Formula	Space group	System	Functional	Result
Zn3V2O8	P-1	-	r²SCAN	modulus of rigidity 31 GPa; Young's modulus 82 GPa
rhombohedral Th₂La₂CN₃	R3̄m	-	r²SCAN	surface energy of the most stable facet and termination 0.84 J/m^2
tetragonal Pd₂Ir₃Mn₃	P4mm	-	r²SCAN	min(E_non-FM) − E_FM -247 meV per magnetic atom
wolframite-type scandium tantalate	-	vacancy on the oxygen sublattice (V_O)	the study of a defect (r2SCAN, against HSE06's band edges)	oxygen vacancy formation energy (oxygen-poor limit, E_F at midgap) 0.19 eV
hexagonal Bi₃SnMn₄	P6₃/mmc	-	r2SCAN+rVV10	V/N 23.0 A^3/atom
Sr12GdBi10Cu12ScS36	Pm	-	r²SCAN	heat of formation -1.19 eV per atom
tetragonal PbPd₆Pa	P4/mmm	-	r²SCAN	modulus of rigidity 47 GPa; Young's modulus 127 GPa
triclinic InSe₃	P1	neutral vacancy on the selenium sublattice (V_Se)	r2SCAN+rVV10	change in total cell magnetization due to one vacancy 0.00 μ_B
cubic MgCa₃O	Pm3̄m	-	r²SCAN	modulus of rigidity 26 GPa; Young's modulus 66 GPa
rhombohedral Cs₈HO₃	R3̄m	-	r2SCAN+rVV10	theoretical density 3.41 g cm⁻³; energy relative to the most stable decomposition products 29 meV atom⁻¹; cohesive energy 2.38 eV per atom; DOS at E_F 0.10 per eV per atom
monoclinic W₂Ta₂Sc₃CsO₁₆	P2/c	-	r²SCAN	net spin moment 0.00 μB per atom
Li8Cu7In16S32	P-4	no spin	r²SCAN	V/N 22.2 A^3/atom
cubic TcIn₃Ba₄O₁₂	Im3̄m	-	r²SCAN	V/N 14.7 A^3/atom
cubic Pd₁₆Se₇	I4̄3m	-	GGA-PBEsol	incompressibility 135 GPa
TiCr2B4	Immm	-	r²SCAN	computed band gap 0.00 eV
tetragonal ScGeSe	P4/nmm	-	r2SCAN+rVV10	heat of formation -1.21 eV per atom
orthorhombic AlGaCuAgS₄(120) slab	P222₁	-	r2SCAN+rVV10	surface energy per unit area 0.68 J/m^2
LT-magnesium nickel hydride	-	-	r²SCAN	net spin moment 0.00 μB per atom
monoclinic Zr₂₅O₃₀SeS₁₉	C2	-	HSE	computed band gap in the presence of spin-orbit coupling 1.73 eV; theoretical density 5.77 g cm⁻³; energy relative to the most stable decomposition products 115 meV atom⁻¹
orthorhombic chromium trioxide	Ama2	-	an optimally tuned hybrid (PBE-based)	computed band gap indirectness (E_dir − E_g) from the optimally tuned hybrid 0.08 eV; tuned short-range Fock exchange fraction α 16.8 %; second central moment of the Wannier function used in the tuning procedure 1.01 Å²
rhombohedral Au₃ZnO₄	R3̄m	-	r2SCAN+rVV10	V/N 17.6 A^3/atom
tetragonal Zn₂GeSiAs₄	I4̄	-	r²SCAN	high-frequency dielectric constant ε_∞ (r2SCAN) 12.11
tetragonal Fe₈TaSc₃(102) slab	P4̄m2	-	r²SCAN	surface energy per unit area 2.35 J/m^2
tetragonal Be₂TeSe	I4̄2d	tellurium-site antimony (Sb_Te)	r2SCAN+rVV10, against HSE06's band edges	acceptor energy level E_A measured from the top of the valence band 0.96 eV; trap depth of the deepest defect level, relative to the nearest band edge 0.96 eV
monoclinic InCd₂CuSe₄(110) slab	Cm	-	r2SCAN+rVV10	surface energy per unit area 0.50 J/m^2
rhombohedral RhAl₄F₁₅	R3̄c	-	HSE	computed band gap 4.70 eV
Ti5AlGeSi8	P-1	(001) surface	r²SCAN	molecular N₂ adsorption energy (DFT, r2SCAN) -0.67 eV
monoclinic Al₃ScCaO₇	P2₁/c	-	derived from a search for surface states (r2SCAN)	fraction of the bulk semilocal band gap retained at the surface 89 %
rhombohedral AlBe₂NaO₄	R3̄m	-	r²SCAN	incompressibility 178 GPa
cubic CdBi₁₂O₂₀	I23	-	r²SCAN	heat of formation -1.20 eV per atom
tetragonal Pd₂Ta	I4/mmm	neutral vacancy on the palladium sublattice (V_Pd), Pd-rich limit	LDA	defect formation energy 2.49 eV
α-cristobalite germanium dioxide(101) slab	-	-	r²SCAN	surface energy per unit area 1.06 J/m^2